Computed values

formula & symmetry & system & method & third- to second-order force ratio F$_3$/F$_2$ in percent at classical thermal displacements & four-phonon scattering as a percentage of all scattering of heat-carrying phonons \\
\hline
ordered Mg$_{0.2}$Zn$_{0.8}$S & P3m1, No. 156 & temp. 600 K & DFT (r2SCAN) & 29 & 21 \\